First-principles data

According to first-order quasi-harmonic phonons in HSE06 (with r2SCAN's k-mesh correction), Mg4B6O12S [I-43m] has a highest linear CTE in any direction at 300 K from HSE06 of 2.7 ppm/K and a linear CTE max abs(αi) (HSE06, T = 300 K) of 2.7 ppm/K.
According to first-order quasi-harmonic phonons in HSE06 (with r2SCAN's k-mesh correction), Mg4B6O13 [I-43m] has a highest linear CTE in any direction at 300 K from HSE06 of 3.0 ppm/K and a linear CTE max abs(αi) (HSE06, T = 300 K) of 3 ppm/K.
At the first-order quasi-harmonic phonons in HSE06 (with r2SCAN's k-mesh correction) level, zircon-type ZrSiO4 shows a highest linear CTE in any direction at 300 K from HSE06 of 4.1 ppm/K.
According to first-order quasi-harmonic phonons in HSE06 (with r2SCAN's k-mesh correction), GaSiPN4 [R-3] has a highest linear CTE in any direction at 300 K from HSE06 of 2.4 ppm/K and a linear CTE max abs(αi) (HSE06, T = 300 K) of 2.4 ppm/K.